DFT results

We ran rev-vdW-DF2 on acac adsorbed on Al/Cu-terminated η2-CuAl(001) (axes b < c < a) (acac: acetylacetonate) (remark: this method missed its lab check) and found that its E_f [CH4(g)/H2O(g)/H2(g) reference] is 2.93 eV. When atomic H coadsorbed with 9.9 preadsorbed F atoms per nm² on Rh(111) (1.01 nm² cell) is calculated with r2SCAN+rVV10//rev-vdW-DF2 (remark: the same calculation in rev-vdW-DF2 missed its lab check on clean surfaces; the slab's lower magnetic state isn't used), the formation energy with H2(g) as the reference state is -0.38 eV and the adsorption energy relative to that on the clean surface (positive = destabilized) is 0.25 eV. We ran HISS on a Si vacancy near the SiO2 interface on both polar faces of 4H-SiC (model 4) (1.3 Å into the 4H-SiC from interface 2, the C face, (000-1), of 4H-SiC against SiO2, at a site bonded to 4 C, Fermi level at the VBM of 4H-SiC, against Si) (remark: one site in one model; the defect moves or rebonds away from this site; includes a wider rearrangement of the stack; not checked against measurements) and found that its defect formation energy E_f for q = +2 is 0.11 eV. When interstitial H near the interface of amorphous ZrO2 on amorphous Al2O3 (4.2 Å into the amorphous ZrO2 from interface 2, bonded to 1 O at charge +1, bonded to 2 Zr at charge -2, Fermi level at the VBM of amorphous ZrO2, against H2 molecules) is calculated with HISS (remark: one site in one model; the H stays a proton, with its electrons on the stack's own atoms; not checked against measurements), the defect formation energy E_f for q = 0 is 1.64 eV. When Ru(CH2C(CH)CH2) on the Al/Ru-terminated RuAl(110) surface is calculated with RPBE//rev-vdW-DF2 (remark: the same calculation in rev-vdW-DF2 missed its lab check), the formation energy referenced to solid Ru and gas-phase CH4 and H2 is 5.65 eV. We ran optB88-vdW//rev-vdW-DF2 on atomic O adsorbed on Ru/Si-terminated CsCl-type RuSi(110) precovered with 6.2 CO per nm² (0.97 nm² cell) (remark: the same calculation in rev-vdW-DF2 missed its lab check on clean surfaces) and found that its formation energy referenced to gas-phase H2O and H2 is -0.49 eV and its adsorption energy relative to that on the clean surface (positive = destabilized) is -0.16 eV. We ran r²SCAN on interstitial H near the interface of amorphous SiO2 on β-Ga2O3(-201) (1.6 Å into the amorphous SiO2 from interface 2, bonded to 1 O at charge +1, bonded to 1 Ga at charge -1, Fermi level at the VBM of β-Ga2O3, against H2 molecules) (remark: one site in one model; its depth differs with its charge; not checked against measurements) and found that its defect formation energy E_f for q = +1 is -3.30 eV. When SiHCl2 adsorbed on Si-terminated tetragonal WSi2(112) precovered with 4.8 CH3 per nm² (1.24 nm² cell) is calculated with optB88-vdW//rev-vdW-DF2 (remark: the same calculation in rev-vdW-DF2 missed its lab check on clean surfaces; the surface itself rearranges; the layer rearranges into a higher form than its reference, and a lower one may exist), the E_f [HCl(g)/SiH4(g)/H2(g) reference] is -1.95 eV.